Computed values

[DD-RSH-CAM] monoclinic ZrO₂, Re_{Zr} (remark: spin-orbit coupling matters here, and is left out; less sure for a partly filled d or f shell): (3+/2+) thermodynamic transition level above the valence band edge = 1.97 eV, (3+/2+) thermodynamic transition level below the conduction band edge = 4.32 eV, (2+/+) thermodynamic transition level above the valence band edge = 2.39 eV, (2+/+) thermodynamic transition level below the conduction band edge = 3.89 eV, (+/0) thermodynamic transition level above the valence band edge = 3.32 eV, (+/0) thermodynamic transition level below the conduction band edge = 2.97 eV